Calculated properties

| Compound | Space group | Theory | ΔE_mix vs. C2/m Ba₅SnS₆ and C2/m Sr₅SnS₆ [meV atom⁻¹] |
|---|---|---|---|
| Ba₃Sr₂SnS₆ (barium strontium tin sulfide) | C2, No. 5 | PBEsol | 7.729 |